Calculations on Ba₂PCl [#166] with r2SCAN+rVV10 yield a shear modulus of 18.5 GPa and a Young's modulus of elasticity of 46.4 GPa.

With r2SCAN+rVV10, we obtain for Sr2PBr [R-3m] an atomic volume of 31 Å³/atom.